Compound & Theory & Remark & Mean magnetic moment of Mo [μB] & Mean magnetic moment of Ti [μB] \\
\hline
random bcc Mo0.5Ti0.5 alloy & r2SCAN & this method probably overstates the magnetism & 0.00 & 0.06 \\